β-nickel monoaluminide(110) slab, 12.3 Å slab; DFT-PBEsol (remark: doubtful: it includes the strain energy of another functional's geometry); surface energy σ: 1.85 J/m²
ordered SnS0.5Se0.5(11-20) slab (No. 166), 4.2 Å slab; DFT-PBE; IP: 4.86 eV